First-principles data

Nb12Pt3In (Pmmm, #47)
functional: r²SCAN
unscreened plasma energy of free electrons: 2.46 eV
least unscreened plasma energy over polarisations: 2.15 eV
lowest plasmon: 16.29 eV
plasmonic quality −ε1/ε2 at 633 nm: 0.20
sunlight absorbed by an opaque piece: 33 %
daylight through a 10 nm film: 13 %